First-principles data

- tetragonal SrY2O2 in I4/mmm, No. 139, (001) facet: r²SCAN+rVV10 γ_surf 0.7 J m-2
- tetragonal Nb5Sb4 in I4/m, No. 87, (120) facet: r2SCAN meta-GGA γ_surf 0.9 J m-2
- Sb2O3 in Fd-3m, (111) surface: r2SCAN meta-GGA γ_surf 0.1 J m-2
- LiMn3O6 in C2/c, (100) surface: r2SCAN meta-GGA γ_surf 1.1 J m-2
- CrSi in P213, (201) surface, no spin: DFT (PBEsol) γ_surf 2.6 J m-2
- tetragonal Sm2Pd2In in P4/mbm, No. 127, (201) facet: r2SCAN meta-GGA γ_surf 1.1 J m-2
- TiW4 in C2/m, (010) surface: r2SCAN meta-GGA γ_surf 3.2 J m-2
- rhombohedral Zr6CN3 in R3, No. 146, (20-25) facet: r²SCAN+rVV10 γ_surf 2.5 J m-2
- orthorhombic TiFe14Si in Cmmm, No. 65, (001) facet: r2SCAN meta-GGA γ_surf 2.3 J m-2
- Co8Pt3 in C2/m, (113) surface: r2SCAN meta-GGA γ_surf 1.9 J m-2
- tetragonal Sc2Bi in P4/nmm, No. 129, (001) facet: r²SCAN+rVV10 γ_surf 0.8 J m-2
- monoclinic La2Be2O5 in C2/c, No. 15, (112) facet: r2SCAN meta-GGA (remark: may be polar) γ_surf 1.2 J m-2